Calculated properties

[r²SCAN] Bi2 Pb1 Pd1 (P4/nmm, No. 129): E_form = -0.07 eV/atom
[r²SCAN] Pt5InP (P4/mmm), (001) surface: specific surface energy = 1.40 J m-2
[GGA-PBE] Sc2Ir (I4/mmm): E_form = -0.67 eV/atom
[VASP (PBEsol with hybrid band edges)] GaSb with 10^19.18 beryllium dopant atoms per cubic centimetre, synthesized at 400 °C with the anion share set to 0.4: base-10 logarithm of the hole concentration per cm³ = 19.18, log₁₀ of the concentration of compensating charges in cm⁻³ = 13.9, supersaturation Δμ = -0.00339 eV
[our DFT code (PBEsol)] Si: silicon with 1 B and 2 P added, and 2 Si removed, in charge state +1, structure 800f0b: energy relative to the initial configuration = -0.40 eV
[r²SCAN] Ga3 O6 Sc1 (R3, No. 146): hydrogenic donor binding energy = 23.22 meV, aB* of a hydrogen-like donor = 19.6 Å, static relative permittivity εr screening a point charge = 15.7
[r²SCAN] Cu1 Ge4 Nd2 Rh3 (C222, No. 21): mass density = 8.81 g cm⁻³, energy relative to competing phases = 30 meV/atom, density of states at the Fermi energy = 0.44 per eV per atom
[VASP (PBEsol with hybrid band edges)] SnS, doped with 10^19.43 cm⁻³ Na and 10^19.4 cm⁻³ Pb, grown at 200 °C with anion share 1: base-10 logarithm of the hole concentration per cm³ = 19.43, common logarithm of the solubility per cubic centimeter = 19.28, supersaturation Δμ = 0.0315 eV
[HSE] Al1 Ca2 F7 (C2/m, No. 12): calculated smallest valence-to-conduction band separation at the same k-point = 9.05 eV
[r²SCAN] Cu1 Se3 Tl1 Zr1 (Cmcm, No. 63): net spin moment = 0.00 Bohr magnetons per atom
[our DFT code (r2SCAN)] GeO2 doped to 10^15 cm⁻³ with gallium, grown at 1300 °C in 10^0 bar of hydrogen with the anion chemical potential a fraction 1 of the way from the anion-poor to the anion-rich limit, and subsequently annealed at 1100 °C (remark: hydrogen from H2 or its compound with the anion, whichever gives it the lower chemical potential): Fermi energy εF at a temperature of 300 K = 0.275 eV, thermal ionisation energy of the acceptor = 0.112 eV, common logarithm of the solubility per cubic centimeter = 20.78, supersaturation Δμ = -2.80 eV
[GGA-PBE] Be3 Fe1 (111) (Pm-3m, No. 221), non-spin-polarized: specific surface energy = 1.98 J m-2
[a learned potential, which relaxed it where DFT didn't] Bi2 Cs1 Mg1 Pt5 (P4/mmm, No. 123): volume after relaxation with a machine-learning potential only = 22.24 A^3/atom, formation energy from geometry optimization with a machine learning interatomic potential alone = -0.414 eV/atom, MLIP E_hull (MLIP-relaxed structure) = -10 meV/atom
[r2SCAN+rVV10] Cl1 O1 Tl1 (0001) (R-3m, No. 166): ionisation energy I at the semilocal level = 8.29 eV, semi-local DFT electron affinity (EA) = 7.11 eV
[HSE] As4 Ba1 O6 Te1 (P6/mmm, No. 191): calculated smallest valence-to-conduction band separation at the same k-point = 2.16 eV
[r²SCAN] Al1 As1 O4 (Cmcm, No. 63): mass density = 4.39 g cm⁻³, energy relative to competing phases = 34 meV/atom, cohesive energy per atom = 5.11 eV/atom; vs experiment: Al1 As1 O4 (trigonal, P3121): density 3.36 g/cm³ (293 K, X-ray density)
[GGA-PBE] O-bridged dimer H2N-Si-O-Si-H (ε = +1.5%): strain and steric energy = -0.04 eV per dimer
[r2SCAN+rVV10] Ga1 I2 Li1 (I4_1/amd, No. 141): E_form = -0.80 eV/atom
[effective-mass theory with HSE06 parameters and dopant level] Si doped with 4×10¹⁴ cm⁻³ Ga under +0.45% strain: EB = 44.1 meV
[r2SCAN+rVV10] BaBr2·2H2O (I4mm, No. 107): stabilisation energy of the self-trapped hole relative to the delocalised hole = 0.82 eV, self-trapped hole level depth = 2.28 eV
[GGA-PBE] Cs4 Li1 O4 Si1 (P-4, No. 81): average volume per atom = 46.0 A^3/atom
[r²SCAN] Pt1 Yb1 Zn1 (112) (Pnma, No. 62): vacuum work function = 3.61 eV
[r²SCAN] C1 F2 Y2 (P-3m1, No. 164): calculated E_gap = 1.43 eV
[our DFT code (PBEsol)] ZrO2: monoclinic ZrO2 with 1 N, 1 Ti and 1 H added, and 1 Zr removed, in charge state −2, structure 2b59d2: energy relative to the initial configuration = -2.17 eV